Simulation summary

1. amorphous In-Ga-Zn oxide (In:Ga:Zn = 2:1:2), In atom (bonded to 5 O; 3.00 Å from the defect) at interstitial H (charge -1; as H on metal; nearest metals Zn at 1.8 Å, In at 1.8 Å, Zn at 3.0 Å, Ga at 3.0 Å and In at 3.0 Å): HSE06 on r²SCAN geometries (remark: such values missed their lab check, which had only other elements; a learned potential made the glass; usually not the lowest form at this charge; includes a lasting rearrangement of the glass) quadrupole coupling C_Q of ¹¹⁵In 145 MHz
2. amorphous InGaZnO4 of low density (5.24 g/cm³), In atom (neighbours O at 2.02, 2.06, 2.15, 2.15 and 2.34 Å; nearest metal Ga at 3.11 Å; 4.47 Å from the defect) at an O vacancy (charge +1; the missing O was bonded to 1 Ga and 3 Zn; nearest metals Ga at 1.8 Å, Zn at 2.5 Å, Zn at 2.5 Å, Zn at 2.7 Å and Zn at 3.7 Å): LAK on r²SCAN geometries (remark: a learned potential made the glass; this form is never the stable one in HSE06) net s spin on the atom (in its PAW sphere) 0.002 electrons, net p spin on the atom (in its PAW sphere) 0.002 electrons, net d spin on the atom (in its PAW sphere) 0.001 electrons
3. shorted FeCAP made of (001)-oriented Pca21 Hf0.5Zr0.5O2 and W(110) electrodes, 8 cation planes thick, ordered alloy, bcc W strained to fit the film, abrupt single-domain model, polarization counted from cubic fluorite, with Al in place of all the outermost cations and 1/2 O removed for each outermost cation at its top interface, polarized away from the top interface, at the interface that the polarization points away from: r²SCAN+rVV10 (remark: not checked against measurements; the film reconstructed here) distance from the film's outermost cations to the electrode's first plane 2.72 Å, buckling of the electrode's first plane 0.39 Å, Bader charge of the nearer half of the electrode 2.11 e/nm², mean Bader charge of the film's outermost O -1.31 e, greatest height of the film's O beyond its outermost cations 1.53 Å
4. TiN(111) surface with a full O monolayer at bulk-continuation N sites, one in three O present as O-H, bis(ethylcyclopentadienyl)ruthenium adsorbed, 0.93 nm² cell: transition-state theory on optB88-vdW//r²SCAN+rVV10 (remark: not checked against measurements; crowded by its periodic images) Arrhenius activation energy of molecular desorption (250 °C) 1.33 eV, log10 of the rate constant of molecular desorption in s⁻¹ (150 °C) 1.8, log10 of the rate constant of molecular desorption in s⁻¹ (250 °C) 4.9, log10 of the rate constant of molecular desorption in s⁻¹ (350 °C) 6.9, log10 of the rate constant of molecular desorption in s⁻¹ (450 °C) 8.4
5. dissociative electron attachment to gas-phase CuH2 yielding H⁻ and CuH: r²SCAN-D4//ωB97X-D3(BJ) (remark: not checked against measurements) thermochemical threshold energy at 0 K 0.93 eV
6. beta-trisilicon tetranitride, C in an interstitial position (C(i)), charge +3, Cs symmetry: HSE06 at r²SCAN's lattice mean distance from C to 3 N neighbours (for the defect's C) 1.425 Å
7. diamond cubic elemental silicon, B–Cu complex (B(Si)–Cu(i)), charge 0, atom: Si with 1 B at 2.16 Å, 3 Si at 2.37 to 2.45 Å and 1 Cu at 2.48 Å, 2.2 Å from the defect: HSE06 ΔSCF on r²SCAN geometries (remark: such values missed their lab check; one k-point can split like atoms by about 0.3 eV; the frozen core may make Si's shifts 10 to 20% too large) core-level Si 2p binding-energy shift (relative to the perfect crystal) 0.20 eV
8. adsorbed (CH3)3CNH2 on silicon-terminated MoSi2(10-11) (hexagonal polymorph): rev-vdW-DF2 shortest bond from adsorbate N to surface Si 2.01 Å, C-C bond length within the adsorbate 1.53 Å, C-N bond length within the adsorbate 1.53 Å
9. (2×2) phase of fcc-site O on Ir(111) at 1/4 ML coverage, surface Ir atom (bonded to 9 Ir, and to O of the adsorbate; 1.2 Å below the adsorbate-free surface's top heavy atom; one of 2 alike) beside reacted CF3COOH (split into C2F3O2 (on Ir) and H (on O)), coverage 0.98 per nm²: PBEsol ΔSCF on r²SCAN+rVV10 geometries (remark: its lab check passed, but had no case like this; other products may be lower) core-level Ir 4f7/2 binding energy (from the Fermi level, calibrated to one measured line) 60.60 eV, core-level Ir 4f7/2 binding-energy shift (relative to the substrate's own line) -0.21 eV
10. CoSi2(111) (bare, Si-Co-Si termination), surface Co atom (bonded to 7 Si, and to Si of the adsorbate; 0.4 Å below the adsorbate-free surface's top heavy atom) beside reacted Si2Cl6 (split into Cl5Si2 (on Co) and Cl (on Co and Si)), coverage 0.91 per nm²: r²SCAN ΔSCF on r²SCAN+rVV10 geometries (remark: its lab check passed, but had no case like this; its calibration, in a metal, may not carry over; other products may be lower) core-level Co 2p3/2 binding energy (from the Fermi level, calibrated to one measured line) 778.69 eV
11. F-43m SiGe containing 2.2×10²⁰ cm⁻³ of Al_Ge defects (0.926% of Ge sites), ordered alloy, periodic array of neutral dopants, at the undoped r2SCAN lattice, no spin-orbit coupling: LAK on r²SCAN geometries (remark: not checked against measurements) band velocity relative to the undoped band's (corrected for the array's band folding, at the Fermi surface) 0.98, spectral weight kept by the unfolded band (at the Fermi surface) 94 %, share of the band on Al (at the Fermi surface) 1.2 %, share of the band on the replaced atom before doping (at the Fermi surface) 0.5 %
12. amorphous ZrSiO4, reaction Zr-O + H2O → Zr-OH + H-O of one molecule with one Zr-O bond, at one 2.12 Å bond picked as typical, with the attacked Zr bonded to 7 O, and the leaving O to 3 Zr at angles of 109° and 132° to the bond: transition-state theory on r²SCAN+rVV10 (remark: not checked against measurements; a learned potential made the glass; other bonds change too; the search is unsure in glasses with a metal; rough, as the saddle's unstable mode wasn't resolved; the attacked bond doesn't fully break; includes a lasting rearrangement of the glass; no tunnelling or back reaction) log10 of the rate per bond in s⁻¹ (in equilibrium with the gas at 1 bar, 400 °C) -4.7, log10 of the rate per bond in s⁻¹ (in equilibrium with the gas at 1 bar, 900 °C) -0.3
13. scission of surface-bound COOH into surface-bound CO and OH on Rh(211): harmonic transition-state theory on RPBE//rev-vdW-DF2 log10 of the forward rate constant in s⁻¹ (200 °C) 9.0, log10 of the forward rate constant in s⁻¹ (300 °C) 9.8, log10 of the forward rate constant in s⁻¹ (400 °C) 10.4, log10 of the backward rate constant in s⁻¹ (300 °C, per site at unit coverages) 0.6
14. an isolated pair of neutral Rb and Zr atoms, lowest electronic state found, spin-unrestricted: scalar-relativistic LDA (remark: unlike r2SCAN's) net number of unpaired spins (0.6 Å apart) 1, net number of unpaired spins (0.7 Å apart) 1, net number of unpaired spins (1 Å apart) 1
15. perovskite CaTiO3 supercell of 8 formula units with 2 Ti replaced by Ta and 1 Ca removed, lowest arrangement found, stress-free, space group P1, pseudocubic axes a ≤ b ≤ c: LDA (remark: the same calculation in r2SCAN+rVV10 missed its lab check; the cell is polar, so this may be a frozen ferroelectric's response) soft-mode frequency along a 99 cm-1, soft-mode frequency along b 118 cm-1, soft-mode frequency along c 219 cm-1, soft-mode share of the ionic permittivity along a 0.15, soft-mode share of the ionic permittivity along b 0.23, soft-mode share of the ionic permittivity along c 0.20
16. HfCl4 on a GaN(0001) slab with 75% as many F as top Ga atoms, coverage 0.95 per nm², intact: r²SCAN+rVV10 (remark: the slab has an unscreened polarization field; a bond of the surface opens) shortest bond from adsorbate Cl to surface Ga 2.34 Å, shortest bond from adsorbate Hf to surface F 2.07 Å, largest change in Hf-Cl bond length on adsorption 0.330 Å
17. dimolybdenum nitride (I41/amd), Si hopping between interstitial positions: optB86b-vdW on r²SCAN geometries (remark: not checked against measurements; the host's order may not be its lowest; the perfect host can distort, which makes this less sure; a lower, rearranged form of the interstitial may be missing; a lower, disordered structure isn't counted) migration barrier (within the (001) plane) 1.70 eV, migration barrier (in all three dimensions) 2.15 eV, solution energy at the highest saddle (against bulk Si) 4.92 eV
18. N on O's site in amorphous In-Ga-Zn oxide (In:Ga:Zn = 4:1:1), at an O site originally bonded to Ga at 2.07 Å, In at 2.18 Å, In at 2.19 Å, In at 2.20 Å: HSE06 (remark: a learned potential made the glass; not checked against measurements, and a related check on crystals missed; a single hole may be bound too weakly; one site in one model) transition level below conduction band (+1/0) 0.55 eV, transition level below conduction band (0/-1) 0.37 eV, transition level above valence band (+1/0) 1.65 eV, transition level above valence band (0/-1) 1.83 eV
19. polar orthorhombic (Pca21) Hf0.5Zr0.5O2 with Ga on 6.25% of the cation sites and compensating vacancies on 1.56% of the O sites, (001) film at +1% biaxial strain, one quasi-random Hf15Zr15Ga2O63 cell, lowest unconstrained path found for polarization reversal in 32 formula units: LDA (remark: not checked against measurements; the path passes a structure below both polar states) switching barrier 24.4 meV per formula unit
20. threefold-coordinated N with a dangling bond (bonded to two Si and one Ga) near Si3N4/GaN interfaces on polar GaN faces, 1.3 Å into the amorphous Si3N4 from interface 1, the Ga face, (0001), of GaN against Si3N4, total charge 0, reaction: N-H + H′2 → N-H′ + HH′: RPBE (remark: one path at one site in one model; an end point may not be fully relaxed; the path dips below its end; not checked against measurements) reaction energy (final less initial state) 0.00 eV
21. monoclinic hafnium(IV) oxide, substitutional Fe impurity at the Hf site (FeHf), net spin 4 μB at charge 0 and 5 μB at charge -1: DD-r²SCAN (remark: the spin is unsure; from an extrapolated curve; such values missed their lab check) relaxation energy (charge 0, from the geometry of charge -1) 0.86 eV, Huang Rhys factor (charge 0, from the geometry of charge -1) 23
22. gas-phase reaction SEt → S + Et: a collision-limit estimate on r²SCAN-D4//PBE0-D3(BJ) (remark: not checked against measurements) log10 of an upper bound on the high-pressure rate constant in s⁻¹ (200 °C) -15.1, log10 of an upper bound on the high-pressure rate constant in s⁻¹ (300 °C) -9.5, log10 of an upper bound on the high-pressure rate constant in s⁻¹ (400 °C) -5.5
23. SOF⁻ formation by electron attachment to gas-phase SOF2 with loss of a neutral fluorine atom: r²SCAN-D4//ωB97X-D3(BJ) (remark: not checked against measurements) thermochemical threshold energy at 0 K 2.80 eV
24. antipolar orthorhombic (Pbca) Hf0.5Zr0.5O2 with Y on 3.12% of the cation sites and Ta on 3.12% of the cation sites, stress-free, one quasi-random Hf15Zr15YTaO64 cell: PBEsol (remark: not checked against measurements) shortest edge of the pseudocubic cell 5.011 Å, middle edge of the pseudocubic cell 5.064 Å, longest edge of the pseudocubic cell 5.235 Å
25. ZrO2(-111) (monoclinic, clean surface), surface Zr atom (bonded to 6 O, and to Cl of the adsorbate; 1.3 Å below the adsorbate-free surface's top heavy atom; one of 2 alike) beside reacted Cl2 (split into Cl (on O) and Cl (on Zr)), coverage 0.75 per nm²: r²SCAN ΔSCF on r²SCAN+rVV10 geometries (remark: its lab check passed, but had no case like this; its calibration, in a metal, may not carry over; other products may be lower; less sure for a transition metal in a compound) core-level Zr 3d5/2 binding energy (from the vacuum level of the adsorbate-free surface, calibrated to one measured line) 186.81 eV
26. amorphous In-Zn oxide (In:Zn = 1:3), O atom (bonded to 3 In and 1 Zn; 3.41 Å from the defect) at an O vacancy holding one H (charge -1; as H on metal; the missing O was bonded to 2 In and 2 Zn; nearest metals Zn at 1.8 Å, In at 2.0 Å, In at 2.3 Å, Zn at 2.4 Å and Zn at 3.3 Å): LAK on r²SCAN geometries (remark: such values missed their lab check; a learned potential made the glass; it may ionize in a larger cell; metals trap two of the electrons, and in HSE06 such forms are almost never as stable as charge +1; the sign means little, as η is near 1) quadrupole coupling C_Q of ¹⁷O 1.31 MHz
27. AlN (P63mc), ordered alloy with B on 1 of 8 Al sites, wurtzite structure, neutral Al7BN8 cell of symmetry P3m1, in shear on (10-10) along [-12-10], other stresses relaxed: RPBE true shear stress (at 1.4% shear strain) 1.79 GPa, true shear stress (at 3.5% shear strain) 4.43 GPa, true shear stress (at 7% shear strain) 8.57 GPa, true shear stress (at 8.8% shear strain) 10.4 GPa, true shear stress (at 10.5% shear strain) 12.2 GPa, true shear stress (at 12% shear strain) 13.4 GPa
28. polar o-Hf0.5Zr0.5O2 with 3.12% of the cations replaced by Be and 1.56% of the O sites left vacant as compensation, (001) film at -2% biaxial strain, one quasi-random Zr16Hf15BeO63 cell: r2SCAN (remark: not checked against measurements) lattice constant a 5.156 Å, lattice constant b 4.948 Å, lattice constant c 5.160 Å
29. amorphous In-Ga-Zn-O (In:Ga:Zn = 1:1:2), O atom (neighbours Ga at 1.84 Å (which has 4 O), Zn at 1.94 Å (4 O), In at 2.06 Å (5 O); 2.62 Å from the defect) at an O vacancy (charge +1; the missing O was bonded to 1 In, 1 Ga and 2 Zn; nearest metals Zn at 2.2 Å, Ga at 2.3 Å, In at 2.5 Å, Zn at 2.7 Å and Zn at 2.9 Å): LAK on r²SCAN geometries (remark: not checked against measurements; a learned potential made the glass; this form is never the stable one in HSE06) isotropic ¹⁷O hyperfine coupling -71.2 MHz, principal ¹⁷O hyperfine value (smallest in size) -62.6 MHz, principal ¹⁷O hyperfine value (middle in size) -63.2 MHz, principal ¹⁷O hyperfine value (largest in size) -87.8 MHz
30. the gas-phase reaction AsH2(NCO) → AsH + HNCO: ωB97M(2)//PBE0-D3(BJ) (remark: not checked against measurements) reaction enthalpy at 298 K 142.1 kJ/mol
31. entrance-channel complex of the gas-phase MoO2I2 + CH3OH → MoO2(CH3O)I + HI protolysis, singlet: ωB97X-D3(BJ) entropy at 298 K and 1 bar relative to the separated reactants -152.6 J/(mol K), total Hirshfeld charge on the first reactant's atoms -0.13 e
32. the reaction Al(N(CH3)2)3* + NiCl2* → Al(N(CH3)2)3Cl* + NiCl* on Al/Ni-terminated NiAl(110): r²SCAN+rVV10//rev-vdW-DF2 (remark: the same calculation in rev-vdW-DF2 missed its lab check; only an estimate, as no saddle converged) activation barrier from the separately adsorbed reactants 1.08 eV